Simulation summary

formula & theory & shortest distance across [Å] & interface dipole [eV] \\
\hline
Ta(110) (Im$\bar{3}$m) on a RbTmS$_2$(10$\bar{1}$4) (R$\bar{3}$m) substrate & r²SCAN+rVV10 & 2.57 & 2.91 \\
Pm-3m TmAu(110) on P21/c As2Se3(010), fit 2 & r²SCAN+rVV10 & 2.52 & -1.13 \\